Computed values

We ran RPBE//r2SCAN+rVV10 on the reaction O-VO(OiPr)2* + H2O → O-V(OH)2(OiPr)2* (addition across a double bond; following O-H* + VO(OiPr)3 → O-VO(OiPr)2* + iPrOH; the grafted V is bonded to one O of the surface) on α-cristobalite SiO2(101) with 4.9 single silanols per nm² (1.63 nm² cell) (remark: not checked against measurements; a higher saddle may lie on the way) and found that its forward reaction barrier from the adsorbed state is 1.38 eV, its apparent barrier referenced to separated reactants is 1.00 eV and its activation energy of the reverse reaction is 0.19 eV.